With PBEsol + Boltzmann transport with a constant mean free path, we obtain for I2La2P [P-3m1] (r2SCAN structure) (remark: the same calculation in r2SCAN missed its lab check; without dispersion, so weakly bound layers or chains may lie too far apart; so anisotropic that a polycrystal's value can lie far from the mean; numerically unsure, as it hardly conducts in one direction) an effective carrier density derived from the magnitude of the averaged Hall coefficient at 295 K of 0.942 ×10²² cm⁻³.
Calculations on L12 Al3Lu [Pm-3m] (r2SCAN structure) with r²SCAN + SOC + Boltzmann transport with a constant mean free path (remark: the same calculation in r2SCAN missed its lab check) yield an effective carrier density derived from the magnitude of the averaged Hall coefficient at 295 K of 9.18 ×10²² cm⁻³ and a Hall mobility μ_H at 295 K per nanometer of mean free path of 0.511 cm2/V·s.
With r²SCAN + SOC + Boltzmann transport with a constant mean free path, we obtain for Ge3Y5 [P6_3/mcm] (r2SCAN structure) (remark: the same calculation in r2SCAN missed its lab check) an effective carrier density derived from the magnitude of the averaged Hall coefficient at 295 K of 0.396 ×10²² cm⁻³ and a Hall mobility μ_H at 295 K per nanometer of mean free path of 3.63 cm2/V·s.
Calculations on Ba2Cu3P4 [Ibam] (r2SCAN structure, axes c < a < b) with r²SCAN + Boltzmann transport with a constant mean free path (remark: this method missed its lab check) yield an effective carrier density derived from the magnitude of the averaged Hall coefficient at 295 K of 0.638 ×10²² cm⁻³ and a Hall mobility μ_H at 295 K per nanometer of mean free path of 3.33 cm2/V·s.
With r²SCAN + Boltzmann transport with a constant mean free path, we obtain for Ag5O6Pb2 [P-31m] (r2SCAN structure) (remark: this method missed its lab check) an effective carrier density derived from the magnitude of the averaged Hall coefficient at 295 K of 0.695 ×10²² cm⁻³ and a Hall mobility μ_H at 295 K per nanometer of mean free path of 1.80 cm2/V·s.
Calculations on η2-AlCu [C2/m] (r2SCAN structure, axes b < c < a) with LAK + Boltzmann transport with a constant mean free path (remark: the same calculation in r2SCAN missed its lab check) yield an effective carrier density derived from the magnitude of the averaged Hall coefficient at 295 K of 4.35 ×10²² cm⁻³ and a Hall mobility μ_H at 295 K per nanometer of mean free path of 1.16 cm2/V·s.
Calculations on NiSc2 [Fd-3m] (r2SCAN structure) with LAK + Boltzmann transport with a constant mean free path (remark: the same calculation in r2SCAN missed its lab check) yield an effective carrier density derived from the magnitude of the averaged Hall coefficient at 295 K of 4.26 ×10²² cm⁻³ and a Hall mobility μ_H at 295 K per nanometer of mean free path of 0.499 cm2/V·s.
With r²SCAN + SOC + Boltzmann transport with a constant mean free path, we obtain for Pt3Tl2 [P63/mmc] (r2SCAN structure) (remark: the same calculation in r2SCAN missed its lab check; the mean Hall coefficient's sign depends on the scattering that is assumed) an effective carrier density derived from the magnitude of the averaged Hall coefficient at 295 K of 0.808 ×10²² cm⁻³ and a Hall mobility μ_H at 295 K per nanometer of mean free path of 0.750 cm2/V·s.
With PBEsol + Boltzmann transport with a constant mean free path, we obtain for B4VY [Pbam] (r2SCAN structure, axes c < a < b) (remark: the same calculation in r2SCAN missed its lab check; so anisotropic that a polycrystal's value can lie far from the mean) an effective carrier density derived from the magnitude of the averaged Hall coefficient at 295 K of 1.02 ×10²² cm⁻³ and a Hall mobility μ_H at 295 K per nanometer of mean free path of 1.48 cm2/V·s.
With PBEsol + Boltzmann transport with a constant mean free path, we obtain for GaGeSr [P6_3/mmc] (r2SCAN structure) (remark: the same calculation in r2SCAN missed its lab check; the mean Hall coefficient's sign depends on the scattering that is assumed) an effective carrier density derived from the magnitude of the averaged Hall coefficient at 295 K of 3.65 ×10²² cm⁻³ and a Hall mobility μ_H at 295 K per nanometer of mean free path of 0.634 cm2/V·s.
Calculations on B2Ir5Mg2Zn [P4/mbm] (r2SCAN structure) with LAK + Boltzmann transport with a constant mean free path (remark: the same calculation in r2SCAN missed its lab check; so anisotropic that a polycrystal's value can lie far from the mean) yield an effective carrier density derived from the magnitude of the averaged Hall coefficient at 295 K of 8.61 ×10²² cm⁻³ and a Hall mobility μ_H at 295 K per nanometer of mean free path of 0.581 cm2/V·s.
With HSE06 + Boltzmann transport with a constant mean free path, we obtain for Cu2Ge2Y [I4/mmm] (r2SCAN structure) (remark: the same calculation in r2SCAN missed its lab check) an effective carrier density derived from the magnitude of the averaged Hall coefficient at 295 K of 2.15 ×10²² cm⁻³ and a Hall mobility μ_H at 295 K per nanometer of mean free path of 1.57 cm2/V·s.
With PBEsol + Boltzmann transport with a constant mean free path, we obtain for alpha-SV3 (r2SCAN structure) (remark: the same calculation in r2SCAN missed its lab check) an effective carrier density derived from the magnitude of the averaged Hall coefficient at 295 K of 3.90 ×10²² cm⁻³ and a Hall mobility μ_H at 295 K per nanometer of mean free path of 0.758 cm2/V·s.
Calculations on MgPPt5 [P4/mmm] (r2SCAN structure) with PBEsol + Boltzmann transport with a constant mean free path (remark: the same calculation in r2SCAN missed its lab check) yield an effective carrier density derived from the magnitude of the averaged Hall coefficient at 295 K of 1.45 ×10²² cm⁻³ and a Hall mobility μ_H at 295 K per nanometer of mean free path of 2.87 cm2/V·s.
Calculations on Al2NiSc [Cmcm] (r2SCAN structure, axes a < c < b) with PBEsol + Boltzmann transport with a constant mean free path (remark: the same calculation in r2SCAN missed its lab check; so anisotropic that a polycrystal's value can lie far from the mean) yield an effective carrier density derived from the magnitude of the averaged Hall coefficient at 295 K of 2.72 ×10²² cm⁻³ and a Hall mobility μ_H at 295 K per nanometer of mean free path of 1.45 cm2/V·s.
With LAK + Boltzmann transport with a constant mean free path, we obtain for AlLuPd [P-62m] (r2SCAN structure) (remark: the same calculation in r2SCAN missed its lab check; so anisotropic that a polycrystal's value can lie far from the mean) an effective carrier density derived from the magnitude of the averaged Hall coefficient at 295 K of 11.4 ×10²² cm⁻³ and a Hall mobility μ_H at 295 K per nanometer of mean free path of 0.454 cm2/V·s.
Calculations on AlNbRu2 [Fm-3m] (r2SCAN structure) with PBEsol + Boltzmann transport with a constant mean free path (remark: the same calculation in r2SCAN missed its lab check; it has a gap, or nearly one, in some functional, so may be no metal) yield an effective carrier density derived from the magnitude of the averaged Hall coefficient at 295 K of 0.393 ×10²² cm⁻³ and a Hall mobility μ_H at 295 K per nanometer of mean free path of 1.72 cm2/V·s.
Calculations on FeTi [Pm-3m] (r2SCAN structure) with HSE06 + Boltzmann transport with a constant mean free path (remark: the same calculation in r2SCAN missed its lab check) yield an effective carrier density derived from the magnitude of the averaged Hall coefficient at 295 K of 1.42 ×10²² cm⁻³ and a Hall mobility μ_H at 295 K per nanometer of mean free path of 1.59 cm2/V·s.
Calculations on GePtSc [Pnma] (r2SCAN structure, axes b < a < c) with PBEsol + Boltzmann transport with a constant mean free path (remark: the same calculation in r2SCAN missed its lab check; so anisotropic that a polycrystal's value can lie far from the mean) yield an effective carrier density derived from the magnitude of the averaged Hall coefficient at 295 K of 2.68 ×10²² cm⁻³ and a Hall mobility μ_H at 295 K per nanometer of mean free path of 1.35 cm2/V·s.
Calculations on ZrRuP [Pnma] (r2SCAN structure, axes b < a < c) with LAK + Boltzmann transport with a constant mean free path (remark: the same calculation in r2SCAN missed its lab check) yield an effective carrier density derived from the magnitude of the averaged Hall coefficient at 295 K of 29.0 ×10²² cm⁻³ and a Hall mobility μ_H at 295 K per nanometer of mean free path of 0.123 cm2/V·s.
With r²SCAN + Boltzmann transport with a constant mean free path, we obtain for FeSi-type GaPt (r2SCAN structure) (remark: this method missed its lab check) an effective carrier density derived from the magnitude of the averaged Hall coefficient at 295 K of 0.499 ×10²² cm⁻³ and a Hall mobility μ_H at 295 K per nanometer of mean free path of 4.80 cm2/V·s.
Calculations on AsPdSr [P6_3/mmc] (r2SCAN structure) with HSE06 + Boltzmann transport with a constant mean free path (remark: the same calculation in r2SCAN missed its lab check; so anisotropic that a polycrystal's value can lie far from the mean; numerically unsure, as it hardly conducts in one direction) yield an effective carrier density derived from the magnitude of the averaged Hall coefficient at 295 K of 0.996 ×10²² cm⁻³.
Calculations on Cu3Sn [P63/mmc] (r2SCAN structure) with PBEsol + Boltzmann transport with a constant mean free path (remark: the same calculation in r2SCAN missed its lab check) yield an effective carrier density derived from the magnitude of the averaged Hall coefficient at 295 K of 3.98 ×10²² cm⁻³ and a Hall mobility μ_H at 295 K per nanometer of mean free path of 1.59 cm2/V·s.
Calculations on Ga4Ti2Zr [I4/mmm] (r2SCAN structure) with LAK + Boltzmann transport with a constant mean free path (remark: the same calculation in r2SCAN missed its lab check; so anisotropic that a polycrystal's value can lie far from the mean) yield an effective carrier density derived from the magnitude of the averaged Hall coefficient at 295 K of 2.48 ×10²² cm⁻³ and a Hall mobility μ_H at 295 K per nanometer of mean free path of 1.87 cm2/V·s.
Calculations on molybdenum diphosphide [Cmc2_1] (r2SCAN structure, axes a < c < b) with PBEsol + Boltzmann transport with a constant mean free path (remark: the same calculation in r2SCAN missed its lab check; so anisotropic that a polycrystal's value can lie far from the mean) yield an effective carrier density derived from the magnitude of the averaged Hall coefficient at 295 K of 0.715 ×10²² cm⁻³ and a Hall mobility μ_H at 295 K per nanometer of mean free path of 1.91 cm2/V·s.
Calculations on Au5Sn [R32] (r2SCAN structure) with LAK + Boltzmann transport with a constant mean free path (remark: the same calculation in r2SCAN missed its lab check; the mean Hall coefficient's sign depends on the scattering that is assumed) yield an effective carrier density derived from the magnitude of the averaged Hall coefficient at 295 K of 88.0 ×10²² cm⁻³ and a Hall mobility μ_H at 295 K per nanometer of mean free path of 0.0594 cm2/V·s.
With PBEsol + Boltzmann transport with a constant mean free path, we obtain for Ga2LiPd [Fm-3m] (r2SCAN structure) (remark: the same calculation in r2SCAN missed its lab check) an effective carrier density derived from the magnitude of the averaged Hall coefficient at 295 K of 7.78 ×10²² cm⁻³ and a Hall mobility μ_H at 295 K per nanometer of mean free path of 0.730 cm2/V·s.
Calculations on Au2P2Pb [Cmcm] (r2SCAN structure, axes a < c < b) with LAK + Boltzmann transport with a constant mean free path (remark: the same calculation in r2SCAN missed its lab check) yield an effective carrier density derived from the magnitude of the averaged Hall coefficient at 295 K of 7.16 ×10²² cm⁻³ and a Hall mobility μ_H at 295 K per nanometer of mean free path of 0.555 cm2/V·s.
Calculations on PtSiSr [P2_13] (r2SCAN structure) with r²SCAN + Boltzmann transport with a constant mean free path (remark: this method missed its lab check) yield an effective carrier density derived from the magnitude of the averaged Hall coefficient at 295 K of 0.556 ×10²² cm⁻³ and a Hall mobility μ_H at 295 K per nanometer of mean free path of 2.78 cm2/V·s.
Calculations on La2Zn17 [R-3m] (r2SCAN structure) with LAK + Boltzmann transport with a constant mean free path (remark: the same calculation in r2SCAN missed its lab check) yield an effective carrier density derived from the magnitude of the averaged Hall coefficient at 295 K of 2.57 ×10²² cm⁻³ and a Hall mobility μ_H at 295 K per nanometer of mean free path of 1.12 cm2/V·s.
With LAK + Boltzmann transport with a constant mean free path, we obtain for Pt5P2 [C2/c] (r2SCAN structure, axes b < c < a) (remark: the same calculation in r2SCAN missed its lab check) an effective carrier density derived from the magnitude of the averaged Hall coefficient at 295 K of 10.2 ×10²² cm⁻³ and a Hall mobility μ_H at 295 K per nanometer of mean free path of 0.342 cm2/V·s.
With r²SCAN + Boltzmann transport with a constant mean free path, we obtain for Ca2Ag7 [Cmcm] (r2SCAN structure, axes b < a < c) (remark: this method missed its lab check) an effective carrier density derived from the magnitude of the averaged Hall coefficient at 295 K of 1.66 ×10²² cm⁻³ and a Hall mobility μ_H at 295 K per nanometer of mean free path of 2.26 cm2/V·s.